Calculated properties

r²SCAN+rVV10 gives In3Al3SiS8 [P222] a bulk modulus of 34 GPa.

r²SCAN+rVV10 predicts that Cs2Ca2BiSb [Pmma] has a bulk modulus of 19 GPa.

r²SCAN+rVV10 gives BaLa3Ga4 [P21/m] a bulk modulus of 39 GPa.

r²SCAN predicts that Zn2Sn3Ta2O13 [P-1] has a bulk modulus of 150 GPa.

r²SCAN gives K3W2O7 [I4/mmm] a bulk modulus of 115 GPa.

r²SCAN gives Na2Cd15Si8O32 [P-1] a bulk modulus of 102 GPa.

r²SCAN predicts that famatinite-type Ga3AlAs4 has a bulk modulus of 73 GPa.

r²SCAN predicts that YAl4N5 [R3m] has a bulk modulus of 183 GPa.

r²SCAN+U predicts that V4Si3O16 [I-43d] has a bulk modulus of 23 GPa.

r²SCAN gives Nb3Au [P4/mmm] a bulk modulus of 183 GPa.

r²SCAN+rVV10 gives BiMg2HgAl5Te9 [P1] a bulk modulus of 32 GPa.

r²SCAN gives Nd3Ni2In2Sn5 [Cmmm] a bulk modulus of 76 GPa.

r²SCAN predicts that Mg3Ga4O9 [C2/m] has a bulk modulus of 173 GPa.

r²SCAN predicts that CaGeF6 [R-3] has a bulk modulus of 12 GPa.

PBEsol gives Zr6Sn2C [Fm-3m] a bulk modulus of 126 GPa.

r²SCAN gives Sr3B2N4 [Pm-3m] a bulk modulus of 77 GPa.